Calculated properties

compound & space group & system & functional & atomic volume [Å3/atom] \\
\hline
GaSF & R3m & at 6 GPa & vdW-DF-cx & 16.9 \\